Computed values

compound; symmetry; case; method; remark; result
NbNiPt; C2/c; -; DFT-PBEsol; -; "speed of sound (longitudinal, polycrystalline) 5.204 km s⁻¹; transverse sound velocity vt of the polycrystalline aggregate 2.595 km s⁻¹; θD from elastic constants 358.2 K"
monoclinic ordered Zn0.5Hg0.5Se; No. 8; +1% axial strain in the [001] direction; Stillinger-Weber (force field); -; cell volume per atom 25 A^3/atom
monoclinic AsCd2P3Si2; No. 5; at the lattice parameters of Mg2Si2P3As; PBEsol0; -; computed energy band gap 2.3 eV
Cs2AcLaTeS3; Pm; on the lattice of Cs2AcLaSeS3; DFT-r2SCAN; -; "lowest zone-centre optic mode frequency (negative when imaginary) 39.51 cm^-1; ⟨ε∞⟩ 4.700; direction-averaged n(0) 2.168"
rhombohedral Cd2S4TeZn3; No. 160; -; DFT (LDA); -; enthalpy of formation -0.7 eV per atom
orthorhombic ordered Cd0.25Zn0.75O; No. 38; -; DFT-r2SCAN; -; enthalpy of formation -1.5 eV per atom
tetragonal CaPt3Y2; No. 123; -; MACE-MPA-0 (machine-learned potential); -; cell volume per atom 22 A^3/atom
hexagonal Rh3SrZn2; No. 191; -; DFT-r2SCAN; -; "density of states within about 0.2 eV of the Fermi energy 0.975 states/eV per atom; free-carrier plasma energy averaged over all directions 3.606 eV; intraband plasma energy for polarisation parallel to the basal plane 3.462 eV; ħω_p,c 3.877 eV; product of resistivity and electron mean free path, averaged over directions 15.15 10⁻¹⁶ Ω m²; in-plane ρλ product 15.61 10⁻¹⁶ Ω m²"
tetragonal GaGeMn2; No. 107; -; PET-OMat-S (machine-learned potential); -; bulk modulus 125 GPa
rhombohedral BaCa2O8Ta2; No. 160; -; DFT-r2SCAN; -; enthalpy of formation -3.1 eV per atom
triclinic Al2As4Ga3InP2; No. 1; -; DFT-PBEsol; -; bulk modulus 72 GPa
hexagonal AsMo; No. 194; -; HISS; -; density of states within about 0.2 eV of the Fermi energy 0.293 states/eV per atom
tetragonal Mo5V3; No. 123; -; DFT-HSE06; without LO-TO splitting; ω_max(Γ) 324 cm^-1
tetragonal FeLaNiSi2; No. 119; -; DFT-r2SCAN; -; lowest zone-centre optic mode frequency (negative when imaginary) 151.6 cm^-1
tetragonal AlPt2SbZr2; No. 122; -; DFT-r2SCAN; without LO-TO splitting; ω_max(Γ) 307 cm^-1
hexagonal Al3CuSc3Si2; No. 189; -; DFT-r2SCAN; -; enthalpy of formation -0.7 eV per atom
monoclinic InRb2S4Sc; No. 10; -; DFT-PBEsol; doubtful; orientationally averaged effective hole mass (harmonic average) 1.034 mₑ
Zr4PtZn; Cmmm; -; DFT-r2SCAN; doubtful: two programs disagree under PBEsol; unit-cell edge length b 11.40 Å
cubic BaCaO6RaSe; No. 216; at the lattice parameters of BaRaCaTeO6; r2SCAN+D3(BJ); -; static dielectric constant 20
tetragonal AgAsCu2Te4; No. 121; -0.8% isotropic strain within the (001) plane; DFT-r2SCAN; -; "unit cell dimension a 6.112 Å; unit-cell parameter c 11.94 Å; calculated density 6.109 g/cm3; mean nearest-neighbour distance 2.587 Å; shortest bond length from Te to its first coordination sphere 2.545 Å; maximum first-shell bond length around tellurium 2.761 Å"
Sr2CuO3; Immm; +1.2% biaxial strain in the (001) plane; PBEsol+DMFT; -; "largest lasting magnetic moment of any d shell in the paramagnetic regime 0.118 μB; largest instantaneous d-electron local moment 0.754 μB; effective mass enhancement 1.528"
trigonal ordered Mg0.25Zn0.75Se; No. 156; -; DFT-PBEsol; -; "lowest zone-centre optic mode frequency (negative when imaginary) 37.72 cm^-1; ⟨ε∞⟩ 6.639; lattice thermal conductivity at room temperature, averaged over x, y and z 11.26 W/m-K; lattice thermal conductivity perpendicular to the c axis at room temperature 12.22 W/m-K; Tr(κL)/3 at room temperature with zero isotopic mass variance 11.74 W/m-K; direction-averaged n(0) 2.576"
tetragonal Co5Fe4; No. 139; -; DFT-r2SCAN; "doubtful: it relaxed to a cell whose proportions differ from the given one's by over 8%; without LO-TO splitting"; ω_max(Γ) 281 cm^-1
rhombohedral Cd5PbSSe5; No. 146; -; DFT-r2SCAN; -; enthalpy of formation -0.7 eV per atom
tetragonal AgPt2; No. 139; -; DFT-HSE06; -; computed energy band gap 0.0 eV
ZrAu2Ga; Fm-3m; -; MS-PBEl; doubtful; mean Fermi velocity ⟨vF⟩ 7.789 10⁵ m/s
NaCl-type ScSe; -; +2% isotropic strain within the (001) plane; DFT-HSE06; without LO-TO splitting; ω_max(Γ) 257 cm^-1
trigonal Ca3HgTe6Zn2; No. 156; -; DFT (LDA); -; enthalpy of formation -0.8 eV per atom
monoclinic Cu2HgSSeSiTe2; No. 8; -; PET-OMat-S (machine-learned potential); -; enthalpy of formation -0.2 eV per atom
orthorhombic BaMnOP2Ti; No. 47; -; DFT-r2SCAN; -; computed energy band gap 0.0 eV
orthorhombic SeSnSrTe; No. 25; -; SevenNet-0 (machine-learned potential); -; "Voigt–Reuss–Hill shear modulus 11.77 GPa; Young's modulus (Voigt–Reuss–Hill average) 31.04 GPa; VRH Poisson's ratio 0.319; speed of sound (longitudinal, polycrystalline) 2.993 km s⁻¹; transverse sound velocity vt of the polycrystalline aggregate 1.543 km s⁻¹; θD from elastic constants 157.7 K"
stannite Ag2CoS4Sn; -; -; DFT-r2SCAN; -; cell volume per atom 22 A^3/atom